Simulation summary

[r²SCAN] Sc2TiSnC (space group P4/mmm): net spin moment = 0.00 μB/atom
[r2SCAN+U] PbNi(SO4)2 (space group C2/m): net spin moment = 0.00 μB/atom
[r²SCAN] Pd2AuSi4 (space group R-3m): unscreened plasma frequency = 5.93 eV, v_F,rms = 9.07 ×10⁵ m/s, bulk resistivity × electron mean free path = 13.3 ×10⁻¹⁶ Ω m², smallest principal plasma frequency = 5.14 eV, ħω_p (max) = 6.28 eV, ρ × λ (best axis) = 12.0 ×10⁻¹⁶ Ω m²
[r²SCAN] Zr3AlGe5 (space group Amm2): n(Ge 4p) per atom summed over filled states = 2.7, occupied Ge 4p band centre relative to E_F = -3.35 eV
[r2SCAN+rVV10] AuVTe4 (space group P21/c): μ_0M = 0.16 T, electron spin polarisation at ε_F = 62 %
[r²SCAN] SrFeIO6 (space group P312): electron effective mass in the ab plane = 2.3 mₑ, m_e*[001] = 11 mₑ
[r²SCAN] Ti2MnB2 (space group P4/mbm): CIELAB lightness = 79, CIELAB a* = -2, CIELAB b* = -1, metric chroma C*_ab = 3
[r²SCAN] melilite-type Ba2MgGe2O7: EFG V_zz (Ba) = -8.90 ×10²¹ V/m², quadrupole asymmetry parameter for barium = 0.54, Ba NQCC (absolute value) = 50.8 MHz, highest nuclear quadrupole resonance frequency of barium = 26.6 MHz, EFG V_zz (Mg) = 1.59 ×10²¹ V/m², quadrupole asymmetry parameter for magnesium = 0.00
[r²SCAN] TiMnP (space group Pnma): average spin moment per Mn atom including induced moments = 2.02 μ_B
[r2SCAN+rVV10] Ba7AgBi2O2 (space group I4/mmm): EFG V_zz (Ag) = 3.27 ×10²¹ V/m², quadrupole asymmetry parameter for silver = 0.04, EFG V_zz (Bi) = -11.4 ×10²¹ V/m², quadrupole asymmetry parameter for bismuth = 0.09, Bi NQCC (absolute value) = 116 MHz, highest nuclear quadrupole resonance frequency of bismuth = 19.4 MHz
[r²SCAN] Pd6AlBi (space group P4/mmm): unscreened Drude plasma frequency ħω_p = 2.58 eV, smallest eigenvalue of the unscreened plasma frequency tensor = 2.53 eV, solar absorptance at zero transmittance = 37 %, visible light transmittance of a 10 nm film = 13 %, spectral extent of optical hyperbolicity = 0.00 eV, mean ε2 over 800–2500 nm (interband only, no Drude term) = 44
[r2SCAN+U] Bi2NiRhO8 (space group P2/m): n(Rh 4d) per atom summed over filled states = 6.9, occupied Rh 4d band centre relative to E_F = -3.66 eV, n(O 2p) per atom summed over filled states = 4.9, occupied O 2p band centre relative to E_F = -3.57 eV